{"compound": "Sr2Mg3Cu2 (20-1) surface", "space_group": "C2/m", "system": "Mg termination above Cu, Mg and Cu and, on the other side, 2 Sr termination above Mg", "method": "r2SCAN", "mean surface energy [J/m²]": 0.69, "mean tensile surface stress averaged over directions [N/m]": 0.4}